Simulation summary

At the r2SCAN+rVV10 level, PbBa3Se4 [Pm-3m] shows a net spin moment of 0.0 Bohr magnetons per atom.
At the r2SCAN+rVV10 level, BiGeS4 [P-3] shows a net spin moment of 0.0 Bohr magnetons per atom.
At the r2SCAN level, Zr2Si [P-62m] shows a net spin moment of 0.0 Bohr magnetons per atom.
At the r2SCAN level, Cu3Mn3Ge2 [P-6m2] shows a net spin moment of 0.0 Bohr magnetons per atom.
According to r2SCAN, HfSr3O5 [P4/nmm] has a net spin moment of 0.0 Bohr magnetons per atom.
At the r2SCAN level, RhFeMn2Si [P21] shows a net spin moment of 1.3 Bohr magnetons per atom.
According to LAK, AlBe2P5 [I-4] has a net spin moment of 0.0 Bohr magnetons per atom.
Experimentally, GaMn3 (P63/mmc) has a saturation moment per atom of 0.015 μB (Ni3Sn type (D0_19), 0 K, from saturation magnetization). According to r2SCAN, D019 GaMn3 [P63/mmc] has a net spin moment of 1.0 Bohr magnetons per atom.
According to r2SCAN, Mn4NiCaN4 [P21/m] (remark: the magnetic order is undecided) has a net spin moment of 0.1 Bohr magnetons per atom.
According to r2SCAN, Mo3TiB8 [Pm] has a net spin moment of 0.0 Bohr magnetons per atom.
According to r2SCAN, ZrScN [P3m1] has a net spin moment of 0.0 Bohr magnetons per atom.
According to r2SCAN+rVV10, Cr2S3 [Pbcn] has a net spin moment of 1.2 Bohr magnetons per atom.
According to r2SCAN, SrRbCsSi4 [P213] has a net spin moment of 0.0 Bohr magnetons per atom.
At the r2SCAN level, InZrTaN4 [Pnma] shows a net spin moment of 0.0 Bohr magnetons per atom.
According to r2SCAN, Ir4ZrBi3O14 [R-3m] has a net spin moment of 0.0 Bohr magnetons per atom.
At the r2SCAN level, V2Hf3Mg4N9 [C2/m] shows a net spin moment of 0.0 Bohr magnetons per atom.
According to r2SCAN+U, Cu2SrO3 [I41/amd] has a net spin moment of 0.0 Bohr magnetons per atom.
At the r2SCAN+rVV10 level, In2HfGeTe6 [P-3] shows a net spin moment of 0.0 Bohr magnetons per atom.
According to r2SCAN+rVV10, Sn5MgN4 [P-3m1] has a net spin moment of 0.0 Bohr magnetons per atom.
At the r2SCAN+U level, MoMn3O6 [R3] (remark: the magnetic order is undecided) shows a net spin moment of 0.5 Bohr magnetons per atom.
According to PBEsol, Fe3SiC [Cmcm] has a net spin moment of 0.0 Bohr magnetons per atom.
According to r2SCAN, LaSn3Si3 [Cmc21] has a net spin moment of 0.0 Bohr magnetons per atom.
According to r2SCAN+rVV10, MoInAuS4 [P1] has a net spin moment of 0.0 Bohr magnetons per atom.
At the r2SCAN level, Au2Ca2O3 [Pmm2] shows a net spin moment of 0.0 Bohr magnetons per atom.